Task: estimate the transition-state theory on optB88-vdW//r²SCAN+rVV10 result for the reaction Ru(EtCp)2 → C14H17Ru* + H* (by C-H scission; Ru(EtCp)2 = bis(ethylcyclopentadienyl)ruthenium) at a full inhibitor layer of 1-hexene (bound by BuCHCH2 → C6H11* + ½ H2; 2.7 per nm²) on clean (111) surface of copper (in-plane cell area 1.48 nm², pressure of the gas 10 Pa) (remark: not checked against measurements; an unconfirmed saddle; with estimated vibrations).
Answer: Arrhenius activation energy of the reaction from the adsorbed state (250 °C) 1.54 eV, log10 of the rate constant of the reaction from the adsorbed state in s⁻¹ (250 °C) -1.0, log10 of the reverse rate constant in s⁻¹ (250 °C) 7.5 and log10 of the reaction probability per collision (250 °C) -9.7

Q: What does transition-state theory on rev-vdW-DF2//r²SCAN+rVV10 give for the reaction CHO2* + H2 → HCOOH + H* at a full inhibitor layer of HCOOH (bound by HCOOH → CHO2* + ½ H2; 5.6 per nm²) on TiN(100) (clean surface) (in-plane cell area 1.78 nm², pressure of the gas 10 Pa) (remark: r2SCAN+rVV10 missed its lab check on layers' densities and losses; a higher saddle may lie on the way)?
A: The Arrhenius activation energy of the reaction from the adsorbed state (250 °C) is 1.98 eV, the log10 of the rate constant of the reaction from the adsorbed state in s⁻¹ (250 °C) is -8.6, the log10 of the reverse rate constant in s⁻¹ (250 °C) is 10.5 and the log10 of the reaction probability per collision (250 °C) is -23.9.